DFT results

Formula; Symmetry; System; Method; Result
wurtzite GaN; P6₃mc, hexagonal; (Fe(Ga)–Mg(Ga)) defect complex, charge 0, spin 2, about Cs symmetry, nucleus: N with 1 Fe at 1.93 Å and 3 Ga at 1.96 to 1.98 Å, 1.93 Å from the atom with the most spin; DD-PBE0 on HSE06 geometries; "isotropic ¹⁴N hyperfine coupling a 5.90 MHz; axial ¹⁴N hyperfine coupling b (A∥ = a + 2b) 1.39 MHz; net spin on the atom (in its Voronoi cell) 0.144 electrons"
wurtzite AlN; -; (Li(Al)–V(N)) defect complex, charge +2, spin 1/2, about Cs symmetry, nucleus: N with 3 Al at 1.88 to 1.90 Å and 1 Li at 2.20 Å, with the most spin; PBEsol on HSE06 geometries; "isotropic ¹⁴N hyperfine coupling a 10.7 MHz; axial ¹⁴N hyperfine coupling b (A∥ = a + 2b) 22.1 MHz; quadrupole coupling eQVzz/h of ¹⁴N 3.47 MHz; net spin on the atom (in its Voronoi cell) 0.475 electrons"